First-principles data

monoclinic S5Se3Zr4 [Cm, #8]; r²SCAN+D3(BJ); cell volume per atom 23.8 A^3/atom
tetragonal CoFeNb10 [I4/mmm, #139]; HSE06; calculated bandgap energy 0.00 eV
graphite (carbon) [P63/mmc, #194], shear strain of +1.2% between the [11-20] and [0001] directions; LDA; E(ε) − E(0) 0.019 meV/atom; shear stress τ 0.059 GPa
tetragonal BaRb2Sb2Sr [P-4m2, #115]; LDA; electron effective mass 0.21 m0